Calculated properties

ZrMoN2 (P-6m2, hexagonal) / RPBE / D(E) averaged from about 0.2 eV below to about 0.2 eV above EF 0.528 states/eV per atom
PbSrHfTiO6 (Pmm2, orthorhombic) / PW91 / volume per atom 13.6 Å3/atom